| Compound | System | Method | Remark | Activation barrier from the adsorbed state [eV] | Apparent activation energy relative to the separated reactants [eV] | Reaction energy with the products still adsorbed, referenced to the separated reactants [eV] | Reaction energy to the fully separated products, referenced to the separated reactants [eV] | Energy required to desorb the gaseous product [eV] |
|---|---|---|---|---|---|---|---|---|
| amorphous TiO$_{2}$ surface bearing 4.1 OH groups per nm² | reaction C5H13O3Si* + H2O → C5H14O3Si + OH* at a full inhibitor layer of trimethoxy(propyl)silane (bound by Si(nPr)(OMe)3 + H* → SiC5H13O2* + CH4O; 2.0 per nm²), simulation cell cross-section 1.46 nm² | optB88-vdW//r2SCAN+rVV10 | r2SCAN+rVV10 missed its lab check on layers' densities and losses; one patch of a glass that a learned potential made; the reference surface relaxed to a lower form | 1.26 | 0.42 | 0.16 | 1.53 | 1.38 |